TmAl3C3 (P63/mmc) by HSE06 => electronic permittivity 9.07, lowest optical vibration at Γ 40 cm⁻¹, highest vibration at Γ, with the longitudinal shift 859 cm⁻¹
SbO(PO₄) (C2/c) by HSE06 => electronic permittivity 2.91, lowest optical vibration at Γ 56 cm⁻¹, highest vibration at Γ, with the longitudinal shift 1224 cm⁻¹
BaErAl₃SiO₃N₄ (P6₃mc) by r²SCANh => electronic permittivity 4.02, lowest optical vibration at Γ 82 cm⁻¹, highest vibration at Γ, with the longitudinal shift 955 cm⁻¹
rubidium lanthanum oxide (RbLaO₂) (R-3m) by r²SCANh => electronic permittivity 3.41, lowest optical vibration at Γ 63 cm⁻¹, highest vibration at Γ, with the longitudinal shift 482 cm⁻¹
bismuth tantalum oxide (Bi₄Ta₂O₁₁) (P-1) by r²SCANh => electronic permittivity 5.33, lowest optical vibration at Γ 43 cm⁻¹, highest vibration at Γ, with the longitudinal shift 916 cm⁻¹
ZrCuSiAs-type LaZnAsO by r²SCANh => electronic permittivity 8.28, lowest optical vibration at Γ 60 cm⁻¹, highest vibration at Γ, with the longitudinal shift 540 cm⁻¹
CaCdSi₂P₄ (I-4) by r²SCANh => electronic permittivity 8.87, lowest optical vibration at Γ 81 cm⁻¹, highest vibration at Γ, with the longitudinal shift 540 cm⁻¹
chalcopyrite MgSnP₂ by HSEsol => electronic permittivity 7.86, lowest optical vibration at Γ 89 cm⁻¹, highest vibration at Γ, with the longitudinal shift 397 cm⁻¹
barium strontium oxide (BaSr₄O₅) (R-3m) by r²SCANh => electronic permittivity 3.47, lowest optical vibration at Γ 56 cm⁻¹, highest vibration at Γ, with the longitudinal shift 466 cm⁻¹
BaGe2O5 (Cmce) by HSE06 => electronic permittivity 3.59, lowest optical vibration at Γ 43 cm⁻¹, highest vibration at Γ, with the longitudinal shift 907 cm⁻¹
orthorhombic CrVO4 (Cmcm) by HSE06, on the structure from r²SCAN+U => electronic permittivity 4.61
corundum-type Mg₄Ta₂O₉ (P-3c1) by HSE06 => electronic permittivity 3.47, lowest optical vibration at Γ 77 cm⁻¹, highest vibration at Γ, with the longitudinal shift 830 cm⁻¹